Calculated properties

At the r2SCAN molecular dynamics level, the recoil ejection of Hf from the surface of clean m-HfO2(-111) (kick 25° from the outward normal at a random open azimuth to the Hf atom, which has 6 Hf-O bonds to the surface and lies 0.91 Å below the highest atom, 1.31 nm² cell at 0 K, one trajectory after a recoil of 28.91 eV, the departing fragment being the kicked atoms with any ligands that hung on them, less any that have broken away) (remark: may be off, as the trajectory didn't conserve energy well) shows a magnetization inside the outgoing fragment's atomic spheres at 11.1 fs of 0.00 μ_B, a magnetization inside the outgoing fragment's atomic spheres at 21.53 fs of 0.00 μ_B, a magnetization inside the outgoing fragment's atomic spheres at 32.93 fs of 0.00 μ_B, a magnetization inside the outgoing fragment's atomic spheres at 44.68 fs of 0.00 μ_B, a magnetization inside the outgoing fragment's atomic spheres at 59.83 fs of 0.00 μ_B and a magnetization inside the outgoing fragment's atomic spheres at 74.12 fs of 0.00 μ_B.